First-principles data

Within r²SCAN, NaRh3O6 (space group C2/m, monoclinic) is found to have a mass density of 5.42 g/cc, an E_coh per atom of 4.49 eV/atom and an electronic density of states at the Fermi level N(EF) of 0.498 per eV per atom.
Within LDA, FeCoSb (space group F-43m, cubic) (compare: mixture) is found to have a calculated LDA band gap of 0.00 eV.